First-principles data

- ZnInGaO4 in R3m, Ta_Ga center, ordered model, q = +2, n_def = 1×10²⁰ cm⁻³, without phonon-carrier scattering: PBEsol (partly with r²SCAN force constants) + T-matrix and Boltzmann transport (remark: the same calculation in r2SCAN missed its lab check on dopants that give free carriers; the defect's scattering is probably a little low; the real, disordered material conducts heat much less well) κ_ph(300 K) along c 14.5 W/mK
- alpha-GaN, La_Ga center, orientation-averaged, 1E20 defects/cm3, defect charge +1 e, 1 unpaired e⁻, free-carrier scattering not included: r²SCAN + T-matrix and Boltzmann transport (remark: this method missed its lab check on dopants that give free carriers; leaves out scattering by the defect's spin or reorientation; rough, as its electronic state depends on the k-points; sensitive to a small gap between the defect's levels) lattice thermal conductivity at 300 K with defect scattering from the mass difference only 144 W/mK
- 4H-SiC, N_i center, 4H polytype, -1 charge state, defect concentration 1×10²⁰ cm⁻³, free-carrier scattering neglected, directionally averaged: PBEsol (partly with r²SCAN force constants) + T-matrix and Boltzmann transport (remark: the same calculation in r2SCAN missed its lab check on dopants that give free carriers; the defect's scattering is probably a little low; from a small supercell, whose images affect the defect strongly) LTC at 300 K with a 20 nm boundary MFP 24.8 W/mK, LTC at 300 K with a 100 nm boundary MFP 52.5 W/mK, LTC at 300 K with a 1000 nm boundary MFP 86.4 W/mK
- α-Ga2O3, N_O center, defect charge +5, off-center N resembling an interstitial next to a vacancy, scattering by free carriers excluded, 1e20 defects per cm³, mean over crystal directions: r²SCAN + T-matrix and Boltzmann transport (remark: this method missed its lab check on dopants that give free carriers; the defect's scattering is probably a little low) phonon thermal conductivity at 300 K with defect-induced force-constant changes but no mass difference 10.4 W/mK